Computed values

a dielectric-dependent hybrid+SOC predicts that PbHfO3/Sr0.5Pb0.5SnO3 on PbHfO3(001) has a valence band discontinuity ΔEv (positive if higher in the first layer) of 0.365 eV, a computed energy gap of the first layer of 3.484 eV and a computed energy gap of the second layer of 3.161 eV.
HSE06+SOC predicts that the interface of InxAl1−xAs (x = 0.125) with Ge on a (110) In0.125Al0.875As substrate has a valence band discontinuity ΔEv (positive if higher in the first layer) of -1.163 eV, a computed energy gap of the first layer of 1.951 eV and a computed energy gap of the second layer of 0.492 eV.
a dielectric-dependent hybrid+SOC predicts that the interface of KTaO3 with NaNbO3 on a (001) NaNbO3 substrate has a valence band discontinuity ΔEv (positive if higher in the first layer) of -0.057 eV, a computed energy gap of the first layer of 3.868 eV and a computed energy gap of the second layer of 3.531 eV.
HSE06+SOC gives the interface of AlxGa1−xN (x = 0.9375) with AlxGa1−xN (x = 0.5) on a (0001) AlN substrate (remark: this method failed a lab check: barrier for holes) a valence band discontinuity ΔEv (positive if higher in the first layer) of -0.426 eV.
a dielectric-dependent hybrid+SOC gives the interface of NaTaxSb1−xO3 (x = 0.75) with KTaxSb1−xO3 (x = 0.75) on a (001) KTa0.75Sb0.25O3 substrate a valence band discontinuity ΔEv (positive if higher in the first layer) of 0.066 eV, a computed energy gap of the first layer of 4.296 eV and a computed energy gap of the second layer of 4.124 eV.
HSE06+SOC gives the interface of ZnS1−xTex (x = 0.6875) with InP on a (110) InP substrate a valence band discontinuity ΔEv (positive if higher in the first layer) of 0.196 eV, a computed energy gap of the first layer of 1.724 eV and a computed energy gap of the second layer of 1.384 eV.
HSE06+SOC gives the interface of CdxMg1−xS (x = 0.125) with GaAs on a (110) GaAs substrate a valence band discontinuity ΔEv (positive if higher in the first layer) of -2.401 eV, a computed energy gap of the first layer of 4.055 eV and a computed energy gap of the second layer of 1.304 eV.
a dielectric-dependent hybrid+SOC gives the interface of PbTiO3 with KNbxSb1−xO3 (x = 0.5) on a (001) SrTiO3 substrate a valence band discontinuity ΔEv (positive if higher in the first layer) of 1.599 eV, a computed energy gap of the first layer of 2.410 eV and a computed energy gap of the second layer of 4.954 eV.
HSE06+SOC gives Mg0.375Zn0.625O/Cd0.1875Zn0.8125O on Mg0.0625Zn0.9375O(10−10) (remark: this method failed a lab check: barrier for holes) a valence band discontinuity ΔEv (positive if higher in the first layer) of -0.469 eV.
a dielectric-dependent hybrid+SOC gives the interface of β-AlInxGa1−xO3 (x = 0.5) with β-AlxIn1−xGaO3 (x = 0.5) on a (010) β-AlIn0.5Ga0.5O3 substrate (remark: this method failed a lab check: barrier for holes) a valence band discontinuity ΔEv (positive if higher in the first layer) of -0.279 eV.
HSE06+SOC predicts that MgS/Ge on Ge(110) has a valence band discontinuity ΔEv (positive if higher in the first layer) of -3.315 eV, a computed energy gap of the first layer of 4.534 eV and a computed energy gap of the second layer of 0.716 eV.
HSE06+SOC gives Al0.625Ga0.375As0.5P0.375Sb0.125/ZnS0.3125Se0.5625Te0.125 on GaAs(110) a valence band discontinuity ΔEv (positive if higher in the first layer) of 0.559 eV, a computed energy gap of the first layer of 1.767 eV and a computed energy gap of the second layer of 2.113 eV.
a dielectric-dependent hybrid+SOC predicts that the interface of β-(AlxGa1−x)2O3 (x = 0.625) with β-AlGaO3 on a (001) β-Al1.25Ga0.75O3 substrate (remark: this method failed a lab check: barrier for holes) has a valence band discontinuity ΔEv (positive if higher in the first layer) of -0.071 eV.
a dielectric-dependent hybrid+SOC gives the interface of Sr0.5Pb0.5Zr0.75Ti0.25O3 with LaLuO3 on a (001) Sr0.5Pb0.5Zr0.75Ti0.25O3 substrate a valence band discontinuity ΔEv (positive if higher in the first layer) of 0.338 eV, a computed energy gap of the first layer of 3.391 eV and a computed energy gap of the second layer of 6.577 eV.
a dielectric-dependent hybrid+SOC gives the interface of SrHfO3 with LaScxY1−xO3 (x = 0.75) on a (001) KTaO3 substrate a valence band discontinuity ΔEv (positive if higher in the first layer) of -0.530 eV, a computed energy gap of the first layer of 6.313 eV and a computed energy gap of the second layer of 6.356 eV.
a dielectric-dependent hybrid+SOC gives the interface of YScO3 with LaGaO3 on a (001) SrTiO3 substrate a valence band discontinuity ΔEv (positive if higher in the first layer) of 0.049 eV, a computed energy gap of the first layer of 6.835 eV and a computed energy gap of the second layer of 5.777 eV.
a dielectric-dependent hybrid+SOC gives the interface of KTaO3 with SrZrxGe1−xO3 (x = 0.75) on a (001) SrZr0.75Ge0.25O3 substrate a valence band discontinuity ΔEv (positive if higher in the first layer) of 0.145 eV, a computed energy gap of the first layer of 3.682 eV and a computed energy gap of the second layer of 5.997 eV.
a dielectric-dependent hybrid+SOC gives the interface of LaScO3 with LaxBi1−xLuO3 (x = 0.5) on a (001) LaScO3 substrate a valence band discontinuity ΔEv (positive if higher in the first layer) of -0.947 eV, a computed energy gap of the first layer of 6.168 eV and a computed energy gap of the second layer of 3.872 eV.
a dielectric-dependent hybrid+SOC gives the interface of KNbO3 with SrSnO3 on a (001) SrSnO3 substrate a valence band discontinuity ΔEv (positive if higher in the first layer) of 0.734 eV, a computed energy gap of the first layer of 2.796 eV and a computed energy gap of the second layer of 4.281 eV.
a dielectric-dependent hybrid+SOC gives the interface of KxAg1−xNbO3 (x = 0.5) with CaHfO3 on a (001) SrTiO3 substrate a valence band discontinuity ΔEv (positive if higher in the first layer) of 0.752 eV, a computed energy gap of the first layer of 2.588 eV and a computed energy gap of the second layer of 6.712 eV.
a dielectric-dependent hybrid+SOC gives AgNbO3/AgTa0.75Nb0.25O3 on PbGeO3(001) a valence band discontinuity ΔEv (positive if higher in the first layer) of 0.162 eV, a computed energy gap of the first layer of 1.984 eV and a computed energy gap of the second layer of 2.668 eV.
HSE06+SOC gives the interface of CdxMg1−xSe (x = 0.75) with InxAl1−xAs (x = 0.8125) on a (110) InAs substrate a valence band discontinuity ΔEv (positive if higher in the first layer) of -0.982 eV, a computed energy gap of the first layer of 1.837 eV and a computed energy gap of the second layer of 0.537 eV.
a dielectric-dependent hybrid+SOC gives the interface of LaScO3 with BaTixGe1−xO3 (x = 0.25) on a (001) BaTi0.25Ge0.75O3 substrate a valence band discontinuity ΔEv (positive if higher in the first layer) of 0.180 eV, a computed energy gap of the first layer of 6.212 eV and a computed energy gap of the second layer of 3.231 eV.
a dielectric-dependent hybrid+SOC gives the interface of SrTiO3 with BiAlxSc1−xO3 (x = 0.25) on a (001) KTaO3 substrate a valence band discontinuity ΔEv (positive if higher in the first layer) of -0.434 eV, a computed energy gap of the first layer of 3.371 eV and a computed energy gap of the second layer of 3.260 eV.
a dielectric-dependent hybrid+SOC gives the interface of PbZrxTi1−xO3 (x = 0.25) with KxNa1−xTaO3 (x = 0.5) on a (001) SrTiO3 substrate a valence band discontinuity ΔEv (positive if higher in the first layer) of 1.308 eV, a computed energy gap of the first layer of 2.437 eV and a computed energy gap of the second layer of 4.009 eV.
a dielectric-dependent hybrid+SOC gives the interface of SrSnO3 with LaScxLu1−xO3 (x = 0.75) on a (001) SrSnO3 substrate a valence band discontinuity ΔEv (positive if higher in the first layer) of -0.888 eV, a computed energy gap of the first layer of 4.281 eV and a computed energy gap of the second layer of 6.028 eV.
a dielectric-dependent hybrid+SOC predicts that the interface of LaAlxLu1−xO3 (x = 0.5) with NaTaO3 on a (001) SrTiO3 substrate has a valence band discontinuity ΔEv (positive if higher in the first layer) of 0.411 eV, a computed energy gap of the first layer of 6.658 eV and a computed energy gap of the second layer of 4.452 eV.
HSE06+SOC predicts that the interface of AlxGa1−xN (x = 0.25) with GaN on a (0001) ZnO substrate (remark: this method failed a lab check: barrier for holes) has a valence band discontinuity ΔEv (positive if higher in the first layer) of -0.139 eV.
HSE06+SOC gives the interface of Si1−xGex (x = 0.96875) with Zn0.3125Cd0.625Mg0.0625S on a (110) GaAs substrate a valence band discontinuity ΔEv (positive if higher in the first layer) of 2.066 eV, a computed energy gap of the first layer of 0.720 eV and a computed energy gap of the second layer of 2.485 eV.
a dielectric-dependent hybrid+SOC gives the interface of LaScO3 with CaZrO3 on a (001) LaScO3 substrate a valence band discontinuity ΔEv (positive if higher in the first layer) of 0.505 eV, a computed energy gap of the first layer of 6.168 eV and a computed energy gap of the second layer of 6.090 eV.
a dielectric-dependent hybrid+SOC predicts that the interface of β-AlGaO3 with β-(AlxGa1−x)2O3 (x = 0.375) on a (−201) β-Al0.75Ga1.25O3 substrate (remark: this method failed a lab check: barrier for holes) has a valence band discontinuity ΔEv (positive if higher in the first layer) of -0.067 eV.
a dielectric-dependent hybrid+SOC predicts that the interface of KNbO3 with YScO3 on a (001) PrScO3 substrate has a valence band discontinuity ΔEv (positive if higher in the first layer) of 0.245 eV, a computed energy gap of the first layer of 2.821 eV and a computed energy gap of the second layer of 6.354 eV.